| crystal | symmetry | method | E_f [eV atom⁻¹] |
|---|---|---|---|
| NaKTe | F-43m | DFT (PBEsol) | -0.91 |
| LuVSe4 | I4_1/a | SevenNet-l3i5 (machine-learned potential) | -0.90 |